DFT results

| Compound | Method | Remark | Result |
|---|---|---|---|
| Mn monomer on Cu(110) | transition-state theory on RPBE with r2SCAN+rVV10's prefactor | the same calculation in r2SCAN+rVV10 missed its lab check on barriers | single-path hopping rate in the most favorable direction at 25 °C 8e+09 s⁻¹; single-path hopping rate in the most favorable direction at 100 °C 2.4e+10 s⁻¹; single-path hopping rate in the most favorable direction at 250 °C 8.5e+10 s⁻¹ |
| W/Ta(110) (single adatom, 3% biaxial compression) | transition-state theory on RPBE with r2SCAN+rVV10's prefactor | not checked against measurements | single-path hopping rate in the most favorable direction at 25 °C 2.5 s⁻¹; single-path hopping rate in the most favorable direction at 100 °C 630 s⁻¹; single-path hopping rate in the most favorable direction at 250 °C 340000 s⁻¹; single-path hopping rate in the most favorable direction at 400 °C 1.1e+07 s⁻¹ |
| a single P adatom on monolayer MoTe2 | transition-state theory on PBEsol with r2SCAN+rVV10's prefactor | the same calculation in r2SCAN+rVV10 missed its lab check on barriers; only a scale, as the barrier is under 3 kT | single-path hopping rate in the most favorable direction at 25 °C 9.8e+10 s⁻¹; single-path hopping rate in the most favorable direction at 100 °C 1.5e+11 s⁻¹; single-path hopping rate in the most favorable direction at 250 °C 2.5e+11 s⁻¹; single-path hopping rate in the most favorable direction at 400 °C 3.3e+11 s⁻¹ |
| a single W adatom on one layer of pseudomorphic Pt on Ir(111) | transition-state theory on RPBE | not checked against measurements; the added element's arrangement is assumed; the prefactor is assumed, and may be tenfold off | single-path hopping rate in the most favorable direction at 25 °C 9.1e+07 s⁻¹; single-path hopping rate in the most favorable direction at 100 °C 1.1e+09 s⁻¹; single-path hopping rate in the most favorable direction at 250 °C 1.9e+10 s⁻¹; single-path hopping rate in the most favorable direction at 400 °C 1e+11 s⁻¹ |
| single F adatom on monolayer h-BN | transition-state theory on r2SCAN+rVV10 | this method missed its lab check on barriers | single-path hopping rate in the most favorable direction at 25 °C 14000 s⁻¹; single-path hopping rate in the most favorable direction at 100 °C 1.1e+06 s⁻¹; single-path hopping rate in the most favorable direction at 250 °C 1.5e+08 s⁻¹; single-path hopping rate in the most favorable direction at 400 °C 2.3e+09 s⁻¹ |
| isolated Y adatom on the bare GaN(101̄0) surface | transition-state theory on r2SCAN+rVV10 | this method missed its lab check on barriers; the adatom is metastable, as it's lower once it enters or rearranges the surface | single-path hopping rate in the most favorable direction at 25 °C 0.0081 s⁻¹; single-path hopping rate in the most favorable direction at 100 °C 7.7 s⁻¹; single-path hopping rate in the most favorable direction at 250 °C 19000 s⁻¹; single-path hopping rate in the most favorable direction at 400 °C 1.5e+06 s⁻¹ |
| single Au atom adsorbed on the Ti(0001) surface at a biaxial tensile strain of 3% | transition-state theory on r2SCAN+rVV10 with PBEsol's prefactor | not checked against measurements | single-path hopping rate in the most favorable direction at 25 °C 1.2e+10 s⁻¹; single-path hopping rate in the most favorable direction at 100 °C 3.1e+10 s⁻¹ |
| individual Cu adatom on Rh(111) in the presence of 0.25 ML of coadsorbed O | transition-state theory on RPBE | not checked against measurements; the added element's arrangement is assumed; the prefactor is assumed, and may be tenfold off | single-path hopping rate in the most favorable direction at 25 °C 620000 s⁻¹; single-path hopping rate in the most favorable direction at 100 °C 2e+07 s⁻¹; single-path hopping rate in the most favorable direction at 250 °C 1.1e+09 s⁻¹; single-path hopping rate in the most favorable direction at 400 °C 1.1e+10 s⁻¹ |
| isolated Ge atom adsorbed on the basal plane of single-layer 1T-PtS₂ | transition-state theory on PBEsol with r2SCAN+rVV10's prefactor | the same calculation in r2SCAN+rVV10 missed its lab check on barriers | single-path hopping rate in the most favorable direction at 25 °C 3.6e+09 s⁻¹; single-path hopping rate in the most favorable direction at 100 °C 1.3e+10 s⁻¹; single-path hopping rate in the most favorable direction at 250 °C 5.5e+10 s⁻¹ |
| a single Ni adatom on bare CoSi2(111), ending in a Si-Co-Si trilayer | transition-state theory on rev-vdW-DF2 with r2SCAN+rVV10's prefactor | the same calculation in r2SCAN+rVV10 missed its lab check on barriers | single-path hopping rate in the most favorable direction at 25 °C 1.8e-15 s⁻¹; single-path hopping rate in the most favorable direction at 100 °C 7.1e-10 s⁻¹; single-path hopping rate in the most favorable direction at 250 °C 0.0017 s⁻¹; single-path hopping rate in the most favorable direction at 400 °C 5.9 s⁻¹ |
| isolated Ni adatom on F-passivated Si(111) with one F per top-layer Si atom | transition-state theory on PBEsol with r2SCAN+rVV10's prefactor | the same calculation in r2SCAN+rVV10 missed its lab check on barriers; it lies within the top layers, so is no ordinary adatom; the saddle lies beneath the surface; an idealized termination; only a scale, as the barrier is under 3 kT | single-path hopping rate in the most favorable direction at 400 °C 4.1e+11 s⁻¹ |
| a single Co adatom on Mo(110) with Pd in a quarter of its top layer | transition-state theory on RPBE with r2SCAN+rVV10's prefactor | not checked against measurements; functionals disagree on its spin; the added element's arrangement is assumed | single-path hopping rate in the most favorable direction at 25 °C 0.056 s⁻¹; single-path hopping rate in the most favorable direction at 100 °C 32 s⁻¹; single-path hopping rate in the most favorable direction at 250 °C 45000 s⁻¹; single-path hopping rate in the most favorable direction at 400 °C 2.5e+06 s⁻¹ |